{"compound": "Ni", "space_group": "Fm-3m", "method": "phonons alone in PBEsol, with the spins held in order, at 300 K", "mean free path of conduction electrons at 300 K limited by lattice vibrations alone [nm]": 70.1, "intrinsic (phonon-limited) resistivity ρ at 300 K [μΩ·cm]": 1.70, "experiment": "resistivity 6.9 μΩ cm (fcc, 293 K)"}
{"compound": "Fe4Ni3", "space_group": "P-1", "method": "phonons alone in PBEsol, with the spins held in order, at 300 K", "mean free path of conduction electrons at 300 K limited by lattice vibrations alone [nm]": 35.4, "intrinsic (phonon-limited) resistivity ρ at 300 K [μΩ·cm]": 4.62}
{"compound": "Fe2Ge3Mn", "space_group": "Cmmm", "method": "phonons alone in PBEsol, with the spins held in order, at 300 K", "mean free path of conduction electrons at 300 K limited by lattice vibrations alone [nm]": 4.5, "intrinsic (phonon-limited) resistivity ρ at 300 K [μΩ·cm]": 36.53}
{"compound": "AlCo3Fe2", "space_group": "Cmmm", "method": "phonons alone in PBEsol, with the spins held in order, at 300 K", "mean free path of conduction electrons at 300 K limited by lattice vibrations alone [nm]": 26.9, "intrinsic (phonon-limited) resistivity ρ at 300 K [μΩ·cm]": 5.48}
{"compound": "Co4Fe5", "space_group": "I4/mmm", "method": "phonons alone in PBEsol, with the spins held in order, at 300 K", "mean free path of conduction electrons at 300 K limited by lattice vibrations alone [nm]": 58.8, "intrinsic (phonon-limited) resistivity ρ at 300 K [μΩ·cm]": 2.64}
{"compound": "FePd2Pt5", "space_group": "I4/mmm", "method": "phonons alone in PBEsol, with the spins held in order, at 300 K", "mean free path of conduction electrons at 300 K limited by lattice vibrations alone [nm]": 10.4, "intrinsic (phonon-limited) resistivity ρ at 300 K [μΩ·cm]": 11.72}
{"compound": "HNi10Sr2", "space_group": "Cmmm", "method": "phonons alone in PBEsol, with the spins held in order, at 300 K", "mean free path of conduction electrons at 300 K limited by lattice vibrations alone [nm]": 5.51, "intrinsic (phonon-limited) resistivity ρ at 300 K [μΩ·cm]": 38.07}
{"compound": "Au4Mn", "space_group": "I4/m", "method": "phonons alone in PBEsol, with the spins held in order, at 300 K", "mean free path of conduction electrons at 300 K limited by lattice vibrations alone [nm]": 32.7, "intrinsic (phonon-limited) resistivity ρ at 300 K [μΩ·cm]": 4.14}
{"compound": "AlFe6Ga2", "space_group": "C2/m", "method": "phonons alone in PBEsol, with the spins held in order, at 300 K", "mean free path of conduction electrons at 300 K limited by lattice vibrations alone [nm]": 11.5, "intrinsic (phonon-limited) resistivity ρ at 300 K [μΩ·cm]": 15.30}
{"compound": "FeIr", "space_group": "R-3m", "method": "phonons alone in PBEsol, with the spins held in order, at 300 K", "mean free path of conduction electrons at 300 K limited by lattice vibrations alone [nm]": 5.7, "intrinsic (phonon-limited) resistivity ρ at 300 K [μΩ·cm]": 12.53}
{"compound": "BFe", "space_group": "I41/amd", "method": "phonons alone in PBEsol, with the spins held in order, at 300 K", "mean free path of conduction electrons at 300 K limited by lattice vibrations alone [nm]": 10.7, "intrinsic (phonon-limited) resistivity ρ at 300 K [μΩ·cm]": 25.57, "experiment": "BFe (Pnma): resistivity 80 μΩ cm (293 K)"}
{"compound": "GaNi14Sn", "space_group": "P4/mmm", "method": "phonons alone in PBEsol, with the spins held in order, at 300 K", "mean free path of conduction electrons at 300 K limited by lattice vibrations alone [nm]": 20.6, "intrinsic (phonon-limited) resistivity ρ at 300 K [μΩ·cm]": 7.30}
{"compound": "Fe13Pt3", "space_group": "Amm2", "method": "phonons alone in PBEsol, with the spins held in order, at 300 K", "mean free path of conduction electrons at 300 K limited by lattice vibrations alone [nm]": 22.6, "intrinsic (phonon-limited) resistivity ρ at 300 K [μΩ·cm]": 8.41}
{"compound": "full-Heusler Co2FeSi", "method": "phonons alone in PBEsol, with the spins held in order, at 300 K", "mean free path of conduction electrons at 300 K limited by lattice vibrations alone [nm]": 17.1, "intrinsic (phonon-limited) resistivity ρ at 300 K [μΩ·cm]": 7.02}
{"compound": "Co2Gd2Zn", "space_group": "Immm", "method": "phonons alone in PBEsol, with the spins held in order, at 300 K", "mean free path of conduction electrons at 300 K limited by lattice vibrations alone [nm]": 3.4, "intrinsic (phonon-limited) resistivity ρ at 300 K [μΩ·cm]": 59.96}
{"compound": "Heusler Co2GeTi", "method": "phonons alone in PBEsol, with the spins held in order, at 300 K", "mean free path of conduction electrons at 300 K limited by lattice vibrations alone [nm]": 6.31, "intrinsic (phonon-limited) resistivity ρ at 300 K [μΩ·cm]": 42.03}
{"compound": "GeMnTc2", "space_group": "Fm-3m", "method": "phonons alone in PBEsol, with the spins held in order, at 300 K", "mean free path of conduction electrons at 300 K limited by lattice vibrations alone [nm]": 7.5, "intrinsic (phonon-limited) resistivity ρ at 300 K [μΩ·cm]": 17.90}
{"compound": "Fe3Pt", "space_group": "Fm-3m", "method": "phonons alone in PBEsol, with the spins held in order, at 300 K", "mean free path of conduction electrons at 300 K limited by lattice vibrations alone [nm]": 48.2, "intrinsic (phonon-limited) resistivity ρ at 300 K [μΩ·cm]": 3.67}
{"compound": "L10-ordered GaMn", "method": "phonons alone in PBEsol, with the spins held in order, at 300 K", "remark": "relaxed again to a c axis 6% shorter than its try's", "mean free path of conduction electrons at 300 K limited by lattice vibrations alone [nm]": 8.7, "intrinsic (phonon-limited) resistivity ρ at 300 K [μΩ·cm]": 19.60}
{"compound": "Fe5B2", "space_group": "Cmmm", "method": "phonons alone in PBEsol, with the spins held in order, at 300 K", "mean free path of conduction electrons at 300 K limited by lattice vibrations alone [nm]": 8.3, "intrinsic (phonon-limited) resistivity ρ at 300 K [μΩ·cm]": 16.92}
{"compound": "AlGd2Os3", "space_group": "P63/mmc", "method": "phonons alone in PBEsol, with the spins held in order, at 300 K", "mean free path of conduction electrons at 300 K limited by lattice vibrations alone [nm]": 0.9, "intrinsic (phonon-limited) resistivity ρ at 300 K [μΩ·cm]": 178.26}
{"compound": "Co7W", "space_group": "P-6m2", "method": "phonons alone in PBEsol, with the spins held in order, at 300 K", "mean free path of conduction electrons at 300 K limited by lattice vibrations alone [nm]": 6.9, "intrinsic (phonon-limited) resistivity ρ at 300 K [μΩ·cm]": 26.73}
{"compound": "Ni14AlSn", "space_group": "P4/mmm", "method": "phonons alone in PBEsol, with the spins held in order, at 300 K", "mean free path of conduction electrons at 300 K limited by lattice vibrations alone [nm]": 20.5, "intrinsic (phonon-limited) resistivity ρ at 300 K [μΩ·cm]": 7.66}